Computed values

| crystal | symmetry | theory | formation energy per atom [eV per atom] | measured |
|---|---|---|---|---|
| trigonal Cs2CrO4 (dicesium chromate) | #164 | r2SCAN+U | -2.1 | Cs2CrO4 (Pnma): formation enthalpy -341.45 kcal/mol (298.15 K, solution calorimetry) |